Calculated properties

According to PET-OMat-S (machine-learned potential), K2PdCu2Cl8 (space group C2/m) (remark: without LO-TO splitting) has a highest phonon wavenumber at q = 0 (without LO–TO splitting) of 346 cm-1.
According to EAM (force field), Fe2CoPt3Ni2 (space group R3m) (remark: without LO-TO splitting) has a highest phonon wavenumber at q = 0 (without LO–TO splitting) of 286 cm-1.
According to SevenNet-l3i5 (machine-learned potential), VNiSi (space group P-62m) (remark: not the ground state; without LO-TO splitting) has a highest phonon wavenumber at q = 0 (without LO–TO splitting) of 444 cm-1.
According to MACE-MPA-0 (machine-learned potential), Hf2ZrNi4P4 (space group I-42m) (remark: without LO-TO splitting) has a highest phonon wavenumber at q = 0 (without LO–TO splitting) of 366 cm-1.
At the MACE-MPA-0 (machine-learned potential) level, Sc2AuIn8 (space group P4/mmm) (remark: without LO-TO splitting) shows a highest phonon wavenumber at q = 0 (without LO–TO splitting) of 162 cm-1.
At the MACE-MPA-0 (machine-learned potential) level, HfZr3O8 (space group P1) (remark: without LO-TO splitting) shows a highest phonon wavenumber at q = 0 (without LO–TO splitting) of 674 cm-1.
At the MACE-MPA-0 (machine-learned potential) level, Pt2RuAl4 (space group R3m) (remark: without LO-TO splitting) shows a highest phonon wavenumber at q = 0 (without LO–TO splitting) of 328 cm-1.
According to PET-OMat-S (machine-learned potential), CaIn2Se4 (space group P-42m) (remark: without LO-TO splitting) has a highest phonon wavenumber at q = 0 (without LO–TO splitting) of 211 cm-1.
At the MACE-MPA-0 (machine-learned potential) level, PdGa4 (space group Ccce) (remark: without LO-TO splitting) shows a highest phonon wavenumber at q = 0 (without LO–TO splitting) of 184 cm-1.
According to MACE-MPA-0 (machine-learned potential), VMoMnGe (space group F-43m) (remark: not the ground state; without LO-TO splitting) has a highest phonon wavenumber at q = 0 (without LO–TO splitting) of 221 cm-1.
According to DFT-PBEsol, Hf2ZrTiO8 (space group P-42m) (+1% biaxial strain in the (001) plane, other dimensions held) (remark: without LO-TO splitting) has a highest phonon wavenumber at q = 0 (without LO–TO splitting) of 718 cm-1.
At the MACE-MPA-0 (machine-learned potential) level, UAsTe (space group P4/nmm) (+3% biaxial strain in the (001) plane) (remark: without LO-TO splitting) shows a highest phonon wavenumber at q = 0 (without LO–TO splitting) of 154 cm-1.
At the DFT-PBEsol level, Y2InC (space group P6_3/mmc) (remark: without LO-TO splitting) shows a highest phonon wavenumber at q = 0 (without LO–TO splitting) of 444 cm-1.
According to MACE-MPA-0 (machine-learned potential), Rh4PtNi (space group Pm) (remark: without LO-TO splitting) has a highest phonon wavenumber at q = 0 (without LO–TO splitting) of 210 cm-1.
At the vdW-DF2 level, BeNi2Si (space group P4/mmm) (remark: without LO-TO splitting) shows a highest phonon wavenumber at q = 0 (without LO–TO splitting) of 377 cm-1.
At the DFT-PBEsol level, HfZrNbSb (space group I4/mmm) (remark: without LO-TO splitting) shows a highest phonon wavenumber at q = 0 (without LO–TO splitting) of 210 cm-1.